We ran SCAN+rVV10 on MnAu₂ in I4/mmm and found that its volume is 16.2 Å³ per atom.
When ZrNb₅N₆ in P-6m2 is calculated with DFT (PBEsol), the resistivity from phonons at 300 K (in the basal plane) is 19.71 μΩ cm, the resistivity from phonons at 300 K (along c) is 30.65 μΩ cm, the electron-phonon coupling constant λ is 0.216 and the electrons' mean free path at 300 K is 11.16 nm.
We ran HLE17 on Cs₂ZnSnTe₄ in I-42m and found that its hole mass (harmonic mean over directions) is 0.804 m_e.
When YCo₃NiSn in P2/m is calculated with PET-OMat-S (machine-learned potential), the transverse speed of sound in a polycrystal is 2.664 km/s and the elastic Debye temperature is 355.6 K.
When MgYCuZn in F-43m (on the lattice of MgScCuZn) is calculated with DFT-LDA, the density of states within about 0.2 eV of the Fermi level is 0.445 states/eV per atom and the mean Fermi velocity is 5.235 10⁵ m/s.
We ran r2SCAN meta-GGA on KAlSeTe in I212121 (+3.6% uniaxial strain along [010]) and found that its theoretical smallest direct gap is 2.919 eV.
We ran DFT-LDA on AlP in P4₂/mnm ((100) plane strained biaxially by +3%, remaining dimensions unchanged) and found that its theoretical band gap is 1.48 eV. When unstrained AlP (F-43m) is measured, the band gap is 2.45 eV (300 K).
When Lu₄PAsBiSb in P2/m is calculated with DFT (PBEsol), the lowest optical phonon at the zone centre (negative if imaginary) is 58.55 cm⁻¹.
When PbZnSeTe in R3m (constrained to the HgZnSeTe lattice) is calculated with r2SCAN meta-GGA (remark: without LO-TO splitting), the highest zone-center phonon frequency is 250 cm⁻¹.
We ran DFT (PBEsol) on LuYO₄ in Cm and found that its bulk modulus is 164 GPa.
We ran r2SCAN+rVV10 on Ni₂CoIn₃ in Cmmm and found that its volume is 16.7 Å³ per atom.
We ran rVV10 on OsGaOCl₄ in C2/m and found that its formation energy is -0.92 eV per atom.
We ran rev-vdW-DF2 on MgSc₂N in P6₃/mmc and found that its density of states within about 0.2 eV of the Fermi level is 0.975 states/eV per atom.
When WTi₄C₅ in I4/m is calculated with HSE12s, the theoretical band gap is 0.00 eV.
When Ag₄TiTe₄ in I-42m is calculated with r2SCAN meta-GGA, the mean electron effective mass is 1.01 electron masses.
We ran DFT (PBEsol) on Co3PtMn4 in Im-3m (remark: without LO-TO splitting) and found that its highest zone-center phonon frequency is 321 cm⁻¹.
We ran HSE06 hybrid DFT on AgP3O6 in P2/m and found that its theoretical smallest direct gap is 2.802 eV and its hole mass (harmonic mean over directions) is 1.177 m_e.
When FeIrRh₃ in Cm is calculated with DFT (PBEsol) (remark: not the ground state), the net magnetic moment is 0.57 μB per atom.
We ran r2SCAN meta-GGA on ZrNbSn in I4/mmm and found that its density of states within about 0.4 eV of the Fermi level is 0.575 states/eV per atom.
We ran DFT (PBEsol) on MgCdHg₂S₄ in P3m1 (remark: without LO-TO splitting) and found that its highest zone-center phonon frequency is 346 cm⁻¹.
We ran r2SCAN meta-GGA on Sr₃Ga₃Ge₂SbO₁₄ in P321 ((0001) in-plane biaxial strain of -1.5%) and found that its static dielectric constant is 14.4.
We ran SevenNet-l3i5 (machine-learned potential) on Zr₂MoAg in P4/mmm (remark: doubtful: it relaxed to a cell whose proportions differ from the given one's by over 8%) and found that its volume is 20.0 Å³ per atom.
When FeAu2Rh in I-4m2 (at 4 GPa) is calculated with DFT (PBEsol) (remark: without LO-TO splitting), the highest zone-center phonon frequency is 198 cm⁻¹.
When β-HgS in F-43m (-0.5% uniaxial strain along [001]) is calculated with optPBE-vdW, the lowest optical phonon at the zone centre (negative if imaginary) is 149.4 cm⁻¹.